Calculated properties

Formula & Symmetry & Case & Method & EA [eV] \\
\hline
Li2TaNbO6 & R-3 & (11-20) surface, 7.7 Å film & PBEsol & 4.2 \\
LuOF & R$\bar{3}$m & (0001)-oriented surface, 6.2 Å thick film & LAK & 2.1 \\
Na$_2$LaLuS$_4$ & C2/m & (0 1 0)-oriented surface, 10.1 Å thick film & PBEsol & 2.7 \\
ZnSiN$_2$ & P3m1 & (11$\bar{2}$0)-oriented surface, 9.2 Å thick film & PBE0@PBE & 3.4 \\